Calculated properties

Within r2SCAN+D4, PtAuTe2 in No. 160 is found to have a density of 11.39 g/cm³, an energy above competing phases of 140 meV/atom and a states at Fermi level of 0.41 per eV per atom. Within r2SCAN+rVV10, Ir4Bi3Sb2S3 in No. 146 is found to have a density of 11.90 g/cm³, an energy above competing phases of 98 meV/atom, a cohesive energy of 4.71 eV/atom and a states at Fermi level of 0.43 per eV per atom. K2Sr6Cd7Ge39 in No. 146 was studied in r2SCAN+rVV10, where its density equals 5.42 g/cm³, its energy above competing phases equals 69 meV/atom and its cohesive energy equals 3.52 eV/atom. ZnBe4Te5 in No. 82 was studied in r²SCAN, where its density equals 5.17 g/cm³, its energy above competing phases equals 7 meV/atom and its cohesive energy equals 3.28 eV/atom. MgCdInAsSe2 in P63mc was studied in r²SCAN, where its density equals 4.80 g/cm³, its energy above competing phases equals 18 meV/atom and its cohesive energy equals 3.04 eV/atom. Cs6TlGaSb4 in No. 8 was studied in r²SCAN, where its density equals 4.24 g/cm³, its energy above competing phases equals 29 meV/atom and its cohesive energy equals 2.13 eV/atom. Ni2CoIr3S8 in R-3m was studied in r²SCAN, where its density equals 7.38 g/cm³, its energy above competing phases equals 15 meV/atom, its cohesive energy equals 4.69 eV/atom and its states at Fermi level equals 0.49 per eV per atom. In the lab, SrGeO3 (triclinic, P-1) shows a density of 4.47 g/cm³ (direct density measurement). perovskite SrGeO3 was studied in r2SCAN+rVV10, where its density equals 6.34 g/cm³ and its cohesive energy equals 5.44 eV/atom.